Calculated properties

At the r2SCAN+rVV10 level, the F12 Sb2 Zn1(001) surface in P-1 (outermost layer F, subsurface F, F and Sb) shows an outer atoms move out from slab middle (F) of 0.01 Å.

According to r²SCAN, the La2 Mg1 O4(001) surface in Cmce (outermost layer a half-occupied layer of O, subsurface O) has an outer atoms move out from slab middle (O) of -0.34 Å.

At the r²SCAN level, the Cd1 F7 Rb1 Zr1(010) surface in Cmcm (outermost layer a half-occupied layer of Rb, subsurface F) shows an outer atoms move out from slab middle (Rb) of -0.26 Å.

At the r²SCAN level, the (110) surface of Dy3InN in Pm-3m (ending in half a plane of Dy over DyInN) shows an outer atoms move out from slab middle (Dy) of -0.26 Å.

At the r²SCAN level, the As4 Be1 Ge2 Zn1(102) surface in I-42m (outermost layer As, subsurface BeZnGe2As2) shows an outer atoms move out from slab middle (As) of 0.11 Å.

At the r²SCAN level, the Ba3 F3 N1(100) surface in P2_1/m (outermost layer F, subsurface Ba) shows an outer atoms move out from slab middle (F) of -0.34 Å.

At the r²SCAN level, the P2 Pd1(001) surface in C2/c (outermost layer a half-occupied layer of Pd, subsurface P) shows an outer atoms move out from slab middle (Pd) of -0.48 Å.

According to r²SCAN, the Ag1 As1 O5 Zr1(100) surface in C2/c (outermost layer O, subsurface O and AgZrOAs) has an outer atoms move out from slab middle (O) of 0.05 Å.